Computed values

Ag1 Sr2 (space group Pnnm), at p = 4 GPa / HSE06 (remark: without LO-TO splitting) / highest zone-center phonon frequency: 153 cm-1
FeSi2 (space group Fm-3m) / PBEsol+DMFT / largest lasting moment of a d shell in the paramagnet: 0.298 μB / largest instantaneous moment of a d shell: 1.601 μB / mass enhancement of the quasiparticles: 1.339
B27 hafnium monoboride / LDA / density of states within about 0.2 eV of the Fermi level: 0.495 states/eV per atom
Na2 Sb1 Se4 Y1 (space group P2/m) / TASK / mean electron effective mass: 0.36 m_e
B2 Ba2 Ca1 S5 Se1 (space group Cm) / HSE06 / highest zone-centre vibration of the computed cell: 867.5 cm⁻¹ / energy of mixing from Ba2CaB2S6 and Ba2CaB2Se6 in the C2/m structure: 0.594 meV/atom
Ba1 Ge2 Si1 Zn4 (space group P4/mmm) / SG4 / density of states within about 0.2 eV of the Fermi level: 0.241 states/eV per atom
Gd1 Na1 Se2 (space group R-3m), (0001) in-plane biaxial strain of -0.8% / PET-OMat-S (machine-learned potential) / lowest optical phonon at the zone centre (negative if imaginary): 104.0 cm⁻¹
Al1 Cu1 Ga1 Ni1 (space group P4mm) / PBEsol / bulk modulus: 149 GPa
ordered Cd0.4Hg0.6S0.2Te0.8 (space group Cm), -1.6% uniaxial strain parallel to [010] / PBEsol0+SOC / calculated smallest direct gap: 0.690 eV / energy relative to the unstrained cell: 1.248 meV/atom / uniaxial stress, positive in tension: -0.813 GPa
ScW (space group P4/nmm) / HSE12s / density of states within about 0.2 eV of the Fermi level: 0.652 states/eV per atom / mean Fermi velocity: 3.511 10⁵ m/s
Cl5 Cs2 Tl1 (space group I4mm) / PBEsol (remark: doubtful: two programs disagree under PBEsol) / Poisson's ratio (Hill average): 0.384 / transverse speed of sound in a polycrystal: 0.823 km/s / elastic Debye temperature: 84.00 K
Co1 La1 P1 (space group I41md), fixed LaRhP cell / HSE06 / largest spin moment on one atom: 1.690 μB
Hf1 O8 Si1 Zr2 (space group I-42m) / SevenNet-0 (machine-learned potential) / elastic constant C44: 16.42 GPa / highest zone-centre vibration of the computed cell: 788.3 cm⁻¹ / energy of mixing from Zr3SiO8 and Hf3SiO8 in the I-42m structure: 0.602 meV/atom / Poisson's ratio (Hill average): 0.415
BaMgO2 (space group P4/nmm) / G0W0+BSE / refractive index at 589 nm with excitons: 2.043
Cd1 Mg1 O4 V1 (space group Cm) / r2SCAN / lowest optical phonon at the zone centre (negative if imaginary): 82.14 cm⁻¹
Lu2ZrIn (space group P4/mmm) / HSE06 / lowest optical phonon at the zone centre (negative if imaginary): 82.04 cm⁻¹